Q: What does RPBE on r2SCAN geometries give for Pd2Si (P-62m)?
A: The formation energy is -0.66 eV/atom.
As measured, it has a formation enthalpy of -240 kJ/mol, or -0.828 eV/atom (298 K).